(0001)-oriented 6R-TaS2 surface, S termination above Ta, S and S and, on the other side, S termination above Ta, S, S, Ta and S / r2SCAN+rVV10 / average surface energy 0.21 J/m^2 / cleavage energy E_cl 26.5 meV/Å² / mean direction-averaged surface stress (tensile positive) -0.1 N/m
(001)-oriented Sn2Au2Sr surface [P4/nmm], a half-occupied layer of Au termination above Sr and, on the other side, a half-occupied layer of Au termination above 2 Sn / r2SCAN meta-GGA / average surface energy 0.84 J/m^2 / mean direction-averaged surface stress (tensile positive) 0.4 N/m
(110)-oriented Sn4Cu9Sr surface [I4/mcm], Sr termination above Sn and, on the other side, Sn termination above Cu / r2SCAN meta-GGA / average surface energy 1.11 J/m^2 / mean direction-averaged surface stress (tensile positive) 0.5 N/m
(001)-oriented Zn5RuSc6 surface [Cmmm], 3 Sc termination above RuZn2 and, on the other side, 3 Zn termination above 3 Sc / r2SCAN meta-GGA / average surface energy 1.55 J/m^2 / mean direction-averaged surface stress (tensile positive) 1.6 N/m